At the LAK on r²SCAN geometries level, an O atom (bonded to 1 In and 2 Ga; 2.72 Å from the defect) at an O vacancy holding one H (charge +1; as H on metal; the missing O was bonded to 2 Ga and 1 Zn; nearest metals Ga at 1.7 Å, Zn at 1.8 Å, Ga at 2.8 Å, Zn at 3.4 Å and Ga at 3.7 Å) in amorphous InGaZnO4 of low density (5.24 g/cm³) (remark: such values missed their lab check; a learned potential made the glass; the structure isn't a minimum in HSE06; includes a lasting rearrangement of the glass) shows a NQCC C_Q for ¹⁷O of 5.74 MHz.